Simulation summary

r2SCAN meta-GGA run on GeSb2Se4, nanosheet finished: theoretical band gap = 0.29 eV